r2SCAN gives monoclinic Y4Ni4Al (C2/m) a Fermi-level DOS projected onto Y 4d orbitals (per eV per Y atom) of 0.83, a Fermi-level DOS projected onto Ni 3d orbitals (per eV per Ni atom) of 0.49 and a Fermi-level DOS projected onto Al 3p orbitals (per eV per Al atom) of 0.77.

r²SCAN+rVV10 predicts that K6IBr5 (C2/m) has an energy above the convex hull of 5 meV per atom, an E_coh of 3.13 eV atom⁻¹, a volumetric mass density of 2.90 g/cm³ and an E_form (SOC) of -1.922 eV atom⁻¹.

r²SCAN+rVV10 gives orthorhombic Ba2BiSb2 (Immm) an Im ε_inter at ħω = 0.5 eV of 7.7, an Im ε_inter at ħω = 0.75 eV of 7.2, an Im ε_inter at ħω = 1 eV of 7.5, an Im ε_inter at ħω = 1.25 eV of 12, an Im ε_inter at ħω = 1.5 eV of 18 and an Im ε_inter at ħω = 2 eV of 11.

r²SCAN+rVV10 gives orthorhombic CuMnSb2Se5 (Cmc2_1) a mean atomic volume of 23.9 Å³ per atom.